When Ca₃Ni₄B₄N₃ (space group I4/mmm) is calculated with DFT (r2SCAN), the absorption of a small sphere in water (400 to 700 nm) is 23 μm²/μm³ and the absorption of a small sphere in water (700 to 1350 nm) is 7.4 μm²/μm³.